Compound; Symmetry; System; Method; Remark; Theoretical energy gap [eV]; lab value
(10-10)-oriented InGa3Al2N6 surface; P31m; slab thickness = 14.5 Å; HSE06; -; 3.2; -
RbNaCuP; P21/m; -; HSE06; -; 1.6; -
(100)-oriented BaMg2AgZn surface; I4mm; slab thickness = 9.1 Å; HSE06; -; 0.0; -
BaIn2Te4; P4/nbm; -; HSE12; -; 1.8; -
Zr5Mo; P4/mmm; (101) surface, 9.5 Å film; HSE06; -; 0.0; -
Cd3ZnS3Te; Pm; -; HSEsol; -; 1.7; -
PtNi2Ga; I-4m2; (100) surface, 7.5 Å film; PBEsol; -; 0.0; -
VOCl; Pmmn; 2D sheet, 1L nanosheet; HSE06; -; 2.5; bulk VOCl (Pmmn): band gap = 2.0 eV
(010)-oriented Ag2HgGeS3Te surface; Cm; slab thickness = 12.0 Å; WC; -; 0.9; -
V2IrC; P63/mmc; -; HSE06; -; 0.0; -
CuGa2PS2; I-4m2; -; r²SCAN+D3(BJ)-ATM; -; 0.8; -
(110)-oriented La4Ag3Cu surface; P4/mmm; slab thickness = 10.5 Å; HSE06; -; 0.0; -
(110)-oriented PdAsO4 surface; I41md; slab thickness = 9.2 Å; HSE06; doubtful; 0.3; -
SrS6; C2/c; -; TPSSh; -; 2.5; -
CaAg2GeS4; I222; -; LDA; -; 0.0; -
Nb3V5Pd; Imm2; -; BEEF-vdW; -; 0.0; -